Nb2Ta2VAl (space group C2/m, No. 12) by DFT (r2SCAN) => density 10.10 g/cm³, mean distance to the nearest neighbour 2.699 Å, lattice constant a 8.671 Å, lattice constant b 5.303 Å, lattice constant c 5.265 Å, β of the conventional cell 121.8 °
Al10As8BiP (space group P-4) by hybrid DFT (HSE06) => density 3.942 g/cm³, mean distance to the nearest neighbour 2.455 Å, lattice constant a 9.040 Å, lattice constant c 5.718 Å, mean distance from Bi to its 4 nearest neighbours 2.655 Å, mean distance from P to its 4 nearest neighbours 2.410 Å
Cu2AlGaSeTe3 (space group Cm, No. 8) by DFT (r2SCAN) => density 5.476 g/cm³, mean distance to the nearest neighbour 2.492 Å, lattice constant a 11.78 Å, lattice constant b 8.424 Å, lattice constant c 8.383 Å, β of the conventional cell 90.37 °
Fe4As3PSe4 (space group P1, No. 1) by hybrid DFT (HSE06) => density 7.301 g/cm³, mean distance to the nearest neighbour 2.308 Å, lattice constant a 5.804 Å, lattice constant b 5.795 Å, lattice constant c 5.845 Å, mean distance from P to its 4 nearest neighbours 2.355 Å
Zn2YIn3Ge2N8 (space group C2, No. 5) by DFT (r2SCAN) => density 6.209 g/cm³, mean distance to the nearest neighbour 1.976 Å, lattice constant a 6.799 Å, lattice constant b 9.498 Å, lattice constant c 6.805 Å, β of the conventional cell 90.07 °
Ti2Co3NiAl10 (space group Amm2, No. 38) by DFT (r2SCAN) => density 4.608 g/cm³, mean distance to the nearest neighbour 2.475 Å, lattice constant a 5.493 Å, lattice constant b 5.494 Å, lattice constant c 14.35 Å, mean distance from Ni to its 12 nearest neighbours 2.561 Å
barium monoaluminate (space group C2, No. 5) by DFT (PBEsol) => density 4.099 g/cm³, mean distance to the nearest neighbour 1.906 Å, lattice constant a 8.983 Å, lattice constant b 5.186 Å, lattice constant c 8.879 Å, β of the conventional cell 90.20 ° [expt.: BaAl2O4 (P63): density 3.99 g/cm³]
ordered Ba0.75Sr0.25O2 (space group Fmmm, No. 69) by hybrid DFT (HSE06) => density 4.972 g/cm³, mean distance to the nearest neighbour 1.879 Å, lattice constant a 8.813 Å, lattice constant b 9.220 Å, lattice constant c 10.32 Å, mean distance from Sr to its 8 nearest neighbours 2.625 Å